First-principles data

TeO3 (01-12) (R-3c)/GeS (001) (Pnma) heterointerface by r²SCAN+rVV10 with HSE06 band edges => band offset VBM(TeO3) − VBM(GeS) -2.10 eV, band offset CBM(TeO3) − CBM(GeS) -0.64 eV
Pnma CaMnO3(010) on I41/amd TiO2(112) by r²SCAN+rVV10 with HSE06 band edges => band offset VBM(CaMnO3) − VBM(TiO2) 0.37 eV, band offset CBM(CaMnO3) − CBM(TiO2) -1.31 eV
BN (110) (F-43m)/RaF2 (110) (Fm-3m) heterointerface by r²SCAN+rVV10 with HSE06 band edges => band offset VBM(BN) − VBM(RaF2) 2.51 eV, band offset CBM(BN) − CBM(RaF2) 0.50 eV
Ag3AsSe3 (11-20) (R3c)/SrWO4 (112) (I41/a) heterointerface by r²SCAN+rVV10 with HSE06 band edges => band offset VBM(Ag3AsSe3) − VBM(SrWO4) 3.52 eV, band offset CBM(Ag3AsSe3) − CBM(SrWO4) -1.09 eV
R3m BaTiO3(11-20) on F-43m ZnSe(110) by r²SCAN+rVV10 with HSE06 band edges => band offset VBM(BaTiO3) − VBM(ZnSe) -2.89 eV, band offset CBM(BaTiO3) − CBM(ZnSe) -1.57 eV
CrGeTe3 (0001) (R-3)/La2O3 (0001) (P-3m1) heterointerface by r²SCAN+rVV10 with HSE06 band edges => band offset VBM(CrGeTe3) − VBM(La2O3) 1.15 eV
PbTiO3 (100) (P4mm)/LaAlO3 (110) (Pm-3m) heterointerface by r²SCAN+rVV10 with HSE06 band edges => band offset VBM(PbTiO3) − VBM(LaAlO3) 1.03 eV, band offset CBM(PbTiO3) − CBM(LaAlO3) -0.98 eV
I-42d ZnCN2(110) on P-4m2 AlInAs2(100) [zincblende (110)] by r²SCAN+rVV10 with HSE06 band edges => band offset VBM(ZnCN2) − VBM(AlInAs2) -1.85 eV, band offset CBM(ZnCN2) − CBM(AlInAs2) 1.67 eV